First-principles data

| formula | space group | system | functional | remark | mean electron effective mass [electron masses] |
|---|---|---|---|---|---|
| Na2AgBiS4 | P-42c | P-4 ordered phase, 67% dissimilar pairs | GAM | doubtful: the gap is so narrow that the bands may be inverted | 0.70 |
| ZnZrN2 | I41/amd | - | DFT-HSE06 | - | 0.37 |
| Sc5GaN6 | C2/m | +3% biaxial strain parallel to (001), zero out-of-plane strain | MS1 | doubtful | 0.35 |
| NaLi2Y3S6 | C2/m | - | DFT (LDA) | doubtful | 0.49 |
| ScAsS4 | I-4 | - | DFT-r2SCAN | - | 1.02 |
| Ag2ZnSiTe4 | I-4 | cell parameters taken from Na2ZnSiTe4 | DFT-HSE06 | doubtful: it relaxed to a cell whose proportions differ from the given one's by over 8% | 0.12 |
| AgCd2InSe4 | Cm | - | TASK | - | 0.14 |
| Ag3AsS4 | Pmn21 | shear strain of +2.25% between the [100] and [010] directions | DFT-PBEsol | doubtful: the gap is so narrow that the bands may be inverted | 0.08 |
| Ba2InGaO5 | Cm | - | DFT-r2SCAN | - | 0.35 |
| ScB4As5 | I-4 | - | GFN1-xTB (tight binding) | doubtful | 5.68 |
| Mg2Zn3O5 | Imm2 | - | DFT-PBEsol | - | 0.24 |
| Li2PdS2 | Cmc21 | - | DFT-PBEsol | - | 0.63 |
| Zn8SeS3Te4 | C2 | - | DFT-r2SCAN | - | 0.14 |
| thortveitite (Sc2Si2O7) | C2/m | - | DFT-HSE06 | - | 1.78 |
| AlInS3 | R3m | - | r2SCAN+D3(BJ) | - | 0.25 |
| KMgBiI6 | P312 | ε_biax = +1.5% in the (0001) plane | TASK | - | 1.41 |
| AgInOS | P21/c | - | GAM | doubtful: the gap is so narrow that the bands may be inverted | 0.33 |
| C2P2O6Te2 | C2/c | at 6 GPa | DFT-r2SCAN | - | 0.72 |
| Pb3CdSSe3 | Imm2 | - | r2SCAN+rVV10 | - | 0.42 |
| C14H12O8S4 | P-1 | +1% uniaxial deformation along [001], cell otherwise fixed | r2SCAN+D3(BJ) | doubtful | 3.26 |
| YbIn2O4 | C2/m | shear strain of +1.5% between the [0001] and [1-100] directions | DFT-r2SCAN | - | 0.26 |
| LiBaYICl5 | P1 | - | DFT-r2SCAN | - | 1.96 |
| tetradymite-type Bi2Se2Te | - | ε_biax = +3% in the (11-20) plane | HSE06+D3 | - | 0.16 |
| AgCd2AlSe4 | I-42m | - | DFT-PBEsol | - | 0.08 |